Calculated properties

formula, symmetry, system, theory, remark, result, observed
MoO2Br2, Cc, +1.5% shear strain between [001] and [010], DFT-LDA, -, harmonic average of the effective mass of holes over crystal directions 0.814 mₑ; elastic strain energy 0.429 meV atom⁻¹; shear stress 0.431 GPa, -
AlGa2In3N6, Cm, -, PBEsol+D3(BJ), -, harmonic average of the effective mass of holes over crystal directions 0.244 mₑ, -
Nb2O5 (diniobium pentoxide), Cmmm, +2% uniaxial strain parallel to [001], r2SCAN meta-GGA, -, calculated band gap 1.90 eV, Nb2O5 (phase not stated): band gap = 3.4 eV (n-type)
SnWN2Se2, P4mm, -, PBE+D3(BJ), -, V/N 18.0 Å³/atom, -
LiTaO3 (lithium metatantalate), Cmcm, -, PET-OMAD-S (machine-learned potential), without LO-TO splitting, highest Γ-point phonon frequency 883 cm⁻¹, -
chalcopyrite CdSnAs2, I-42d, -, DFT (PBEsol), -, bulk elastic modulus 55 GPa, -
ordered In0.5Al0.5N, P3m1, -0.75% uniaxial strain parallel to [0001], DFT (PBEsol), -, V/N 12.8 Å³/atom, -
ordered Cd0.5Zn0.5Se0.75Te0.25, Cm, biaxially strained by -1.5% in the (001) plane, Stillinger-Weber (force field), -, elastic strain energy 4.131 meV atom⁻¹; mean in-plane stress σ∥ (positive = tensile) -1.693 GPa, -
TaP, P-6m2, +2.4% biaxial strain in the (0001) plane, DFT-LDA, -, V/N 15.6 Å³/atom, -
Sr2NCl, R-3m, -3% biaxial strain in the (0001) plane, LAK, -, elastic strain energy 17.39 meV atom⁻¹; mean in-plane stress σ∥ (positive = tensile) -3.895 GPa, -
Rb2LiBiCl6, P4/mmm, -, PET-OMat-S (machine-learned potential), -, V/N 32.4 Å³/atom, -
CaHCl (calcium hydride chloride), P4/nmm, -, GW (G₀W₀@LDA), -, calculated Eg^dir 6.187 eV, -
MoTiSSe3, P3m1, biaxially strained by -3% in the (0001) plane, PBE+D3(BJ), -, lattice constant a 3.219 Å; lattice constant c 25.14 Å; density 6.075 g/cc; nearest-neighbor distance averaged over all atoms 2.476 Å; shortest center-to-vertex distance in the Se coordination polyhedron 2.514 Å; distance from selenium to the furthest atom in its first coordination sphere 2.539 Å, -
Zr3HfC3N, R3m, biaxially strained by +1.6% in the (11-20) plane, DFT (PBEsol), -, lattice constant a 3.309 Å; lattice constant c 32.55 Å; density 8.205 g/cc; nearest-neighbor distance averaged over all atoms 2.297 Å; shortest center-to-vertex distance in the N coordination polyhedron 2.317 Å; distance from nitrogen to the furthest atom in its first coordination sphere 2.393 Å, -
C15 Pt2Na, -, -, vdW-DF-cx, -, softest optical mode frequency at q = 0 (negative if unstable) 75.19 cm⁻¹, -
BiAgLi2, Fm-3m, -, DFT (PBE), -, formation enthalpy -0.36 eV/atom, -